{"formula": "MoWO6", "sg": "Amm2", "case": "+0.8% isotropic strain within the (001) plane", "xc": "DFT-PBEsol", "m_e* [m_e]": 0.41}
{"formula": "Pb2ZrTiO6", "sg": "P4/mmm", "case": "at 3 GPa", "xc": "mBJ", "remark": "doubtful", "m_e* [m_e]": 1.02}
{"formula": "Sr2HfTiO6", "sg": "P4/mmm", "case": "P = 3 GPa", "xc": "mBJ", "remark": "doubtful", "m_e* [m_e]": 0.91}
{"formula": "W2Se3S", "case": "two-dimensional structure, +1% in-plane biaxial strain", "xc": "DFT-PBE", "m_e* [m_e]": 0.32}
{"formula": "ScTaO4", "sg": "P-4m2", "case": "P = 7.5 GPa", "xc": "DFT-PBE", "m_e* [m_e]": 0.65}
{"formula": "SrCaZr2O6", "sg": "P4/mmm", "xc": "DFT-PBE", "m_e* [m_e]": 0.51}
{"formula": "InAl2PAs2", "sg": "I-4m2", "case": "P = 1 GPa", "xc": "DFT-PBEsol", "remark": "doubtful", "m_e* [m_e]": 0.12}
{"formula": "GeSi3", "sg": "Pmm2", "case": "P = 4 GPa", "xc": "DFT-PBEsol", "remark": "doubtful: the gap is so narrow that the bands may be inverted", "m_e* [m_e]": 0.32}
{"formula": "SbBN2", "sg": "R3", "xc": "DFT (LDA)", "remark": "doubtful", "m_e* [m_e]": 1.36}
{"formula": "TiGeO4", "sg": "Pmmm", "case": "uniaxial strain ε = -1% along [100]", "xc": "GLLB-SC", "m_e* [m_e]": 0.55}
{"formula": "LaCuSTe", "sg": "P21/c", "case": "-1.5% isotropic strain within the (010) plane", "xc": "DFT-r2SCAN", "m_e* [m_e]": 0.38}
{"formula": "Zr3Si3N8", "sg": "R3", "case": "+2.4% isotropic strain within the (0001) plane", "xc": "DFT-PBEsol", "m_e* [m_e]": 0.90}